Simulation summary

orthorhombic PtSrO₃ (Imma, orthorhombic) / MACE-MPA-0 (machine-learned potential) (remark: doubtful: the cell is unstable against strain in DFT) / isotropic shear modulus μ (Hill approximation) 25.74 GPa / E_VRH 72.69 GPa / isotropic Poisson ratio (VRH) 0.412 / longitudinal acoustic velocity (polycrystalline average) 4.531 km s⁻¹ / polycrystalline transverse sound velocity 1.755 km s⁻¹ / ΘD (elastic) 251.1 K
orthorhombic barium tritelluride (Cmcm, orthorhombic) / DFT-LDA / isotropic shear modulus μ (Hill approximation) 5.01 GPa / E_VRH 13.81 GPa / isotropic Poisson ratio (VRH) 0.378 / longitudinal acoustic velocity (polycrystalline average) 2.082 km s⁻¹ / polycrystalline transverse sound velocity 0.923 km s⁻¹ / ΘD (elastic) 93.33 K